Computed values

Within DFT-r2SCAN, the barium calcium vanadium oxide BaCa2V2O8 (R-3, #148) is found to have an rms vibrational amplitude of barium in the c direction at 298 K of 0.070 Å, a root mean square atomic displacement (Ba, ⊥ c, 298 K) of 0.109 Å, an rms vibrational amplitude of calcium in the c direction at 298 K of 0.100 Å, a root mean square atomic displacement (Ca, ⊥ c, 298 K) of 0.092 Å, an rms vibrational amplitude of vanadium in the c direction at 298 K of 0.075 Å and a root mean square atomic displacement (V, ⊥ c, 298 K) of 0.075 Å.
Within r²SCAN+rVV10, the hafnium titanium sulfide Hf2TiS6 (C2/m, #12) is found to have a r.m.s. amplitude of vibration of hafnium parallel to the a axis at 298 K of 0.107 Å, a b-axis RMS displacement of Hf at 298 K of 0.074 Å, an rms vibrational amplitude of hafnium in the c direction at 298 K of 0.106 Å, a r.m.s. amplitude of vibration of titanium parallel to the a axis at 298 K of 0.167 Å, a b-axis RMS displacement of Ti at 298 K of 0.125 Å and an rms vibrational amplitude of titanium in the c direction at 298 K of 0.109 Å.
Within DFT-r2SCAN, SrMo6S8 (R-3) is found to have an rms vibrational amplitude of strontium in the c direction at 298 K of 0.077 Å, a root mean square atomic displacement (Sr, ⊥ c, 298 K) of 0.157 Å, an rms vibrational amplitude of molybdenum in the c direction at 298 K of 0.073 Å, a root mean square atomic displacement (Mo, ⊥ c, 298 K) of 0.087 Å, an rms vibrational amplitude of sulfur in the c direction at 298 K of 0.089 Å and a root mean square atomic displacement (S, ⊥ c, 298 K) of 0.106 Å.
BaCaGaF7 (P2/c) was studied in DFT-r2SCAN, where its r.m.s. amplitude of vibration of gallium parallel to the a axis at 298 K equals 0.084 Å, its b-axis RMS displacement of Ga at 298 K equals 0.085 Å, its rms vibrational amplitude of gallium in the c direction at 298 K equals 0.078 Å, its r.m.s. amplitude of vibration of fluorine parallel to the a axis at 298 K equals 0.118 Å, its b-axis RMS displacement of F at 298 K equals 0.120 Å and its rms vibrational amplitude of fluorine in the c direction at 298 K equals 0.116 Å.
CuAuF4 (P-1) was studied in DFT-r2SCAN, where its r.m.s. amplitude of vibration of fluorine parallel to the a axis at 298 K equals 0.153 Å, its b-axis RMS displacement of F at 298 K equals 0.147 Å and its rms vibrational amplitude of fluorine in the c direction at 298 K equals 0.130 Å.
the nickel chromium sulfide NiCr2S4 (C2/m, #12) was studied in DFT-r2SCAN, where its r.m.s. amplitude of vibration of sulfur parallel to the a axis at 298 K equals 0.079 Å, its b-axis RMS displacement of S at 298 K equals 0.075 Å and its rms vibrational amplitude of sulfur in the c direction at 298 K equals 0.073 Å.
Within r²SCAN+rVV10, CaY2Te2Se2 (P2/m, #10) is found to have a r.m.s. amplitude of vibration of tellurium parallel to the a axis at 298 K of 0.101 Å, a b-axis RMS displacement of Te at 298 K of 0.090 Å, an rms vibrational amplitude of tellurium in the c direction at 298 K of 0.101 Å, a r.m.s. amplitude of vibration of selenium parallel to the a axis at 298 K of 0.093 Å, a b-axis RMS displacement of Se at 298 K of 0.101 Å and an rms vibrational amplitude of selenium in the c direction at 298 K of 0.097 Å.
Within DFT-r2SCAN, YScOSe2 (P4/nmm, #129) is found to have an rms vibrational amplitude of selenium in the c direction at 298 K of 0.103 Å and a root mean square atomic displacement (Se, ⊥ c, 298 K) of 0.100 Å.
MgMnVS4 (Imm2) was studied in DFT-r2SCAN, where its r.m.s. amplitude of vibration of magnesium parallel to the a axis at 298 K equals 0.102 Å, its b-axis RMS displacement of Mg at 298 K equals 0.103 Å, its rms vibrational amplitude of magnesium in the c direction at 298 K equals 0.100 Å, its r.m.s. amplitude of vibration of manganese parallel to the a axis at 298 K equals 0.093 Å, its b-axis RMS displacement of Mn at 298 K equals 0.089 Å and its rms vibrational amplitude of manganese in the c direction at 298 K equals 0.095 Å.
alpha-Mg4B2S6O25 was studied in DFT-r2SCAN, where its rms vibrational amplitude of oxygen in the c direction at 298 K equals 0.107 Å and its root mean square atomic displacement (O, ⊥ c, 298 K) equals 0.098 Å.
Ba3MnS5 (I4/mcm) was studied in r²SCAN+rVV10, where its rms vibrational amplitude of barium in the c direction at 298 K equals 0.120 Å, its root mean square atomic displacement (Ba, ⊥ c, 298 K) equals 0.107 Å, its rms vibrational amplitude of manganese in the c direction at 298 K equals 0.081 Å, its root mean square atomic displacement (Mn, ⊥ c, 298 K) equals 0.106 Å, its rms vibrational amplitude of sulfur in the c direction at 298 K equals 0.129 Å and its root mean square atomic displacement (S, ⊥ c, 298 K) equals 0.122 Å.
Within r²SCAN+U, MgMnSbO6 (P-31c) is found to have an rms vibrational amplitude of magnesium in the c direction at 298 K of 0.086 Å, a root mean square atomic displacement (Mg, ⊥ c, 298 K) of 0.084 Å, an rms vibrational amplitude of manganese in the c direction at 298 K of 0.077 Å, a root mean square atomic displacement (Mn, ⊥ c, 298 K) of 0.065 Å, an rms vibrational amplitude of antimony in the c direction at 298 K of 0.076 Å and a root mean square atomic displacement (Sb, ⊥ c, 298 K) of 0.068 Å.
CaFeO2Cl (C2/m, #12) was studied in r²SCAN+U, where its r.m.s. amplitude of vibration of oxygen parallel to the a axis at 298 K equals 0.082 Å, its b-axis RMS displacement of O at 298 K equals 0.080 Å, its rms vibrational amplitude of oxygen in the c direction at 298 K equals 0.097 Å, its r.m.s. amplitude of vibration of chlorine parallel to the a axis at 298 K equals 0.108 Å, its b-axis RMS displacement of Cl at 298 K equals 0.130 Å and its rms vibrational amplitude of chlorine in the c direction at 298 K equals 0.110 Å.
Rh2(SeO3)3 (P63/m, #176) was studied in DFT-r2SCAN, where its rms vibrational amplitude of rhodium in the c direction at 298 K equals 0.066 Å, its root mean square atomic displacement (Rh, ⊥ c, 298 K) equals 0.089 Å, its rms vibrational amplitude of selenium in the c direction at 298 K equals 0.077 Å, its root mean square atomic displacement (Se, ⊥ c, 298 K) equals 0.091 Å, its rms vibrational amplitude of oxygen in the c direction at 298 K equals 0.096 Å and its root mean square atomic displacement (O, ⊥ c, 298 K) equals 0.112 Å.
Within DFT-r2SCAN, the praseodymium zirconium fluoride PrZr2F11 (Ibam, #72) is found to have a r.m.s. amplitude of vibration of praseodymium parallel to the a axis at 298 K of 0.070 Å, a b-axis RMS displacement of Pr at 298 K of 0.069 Å, an rms vibrational amplitude of praseodymium in the c direction at 298 K of 0.067 Å, a r.m.s. amplitude of vibration of zirconium parallel to the a axis at 298 K of 0.057 Å, a b-axis RMS displacement of Zr at 298 K of 0.061 Å and an rms vibrational amplitude of zirconium in the c direction at 298 K of 0.083 Å.
RuPS (P21/c, #14) was studied in DFT-r2SCAN, where its r.m.s. amplitude of vibration of sulfur parallel to the a axis at 298 K equals 0.056 Å, its b-axis RMS displacement of S at 298 K equals 0.055 Å and its rms vibrational amplitude of sulfur in the c direction at 298 K equals 0.055 Å.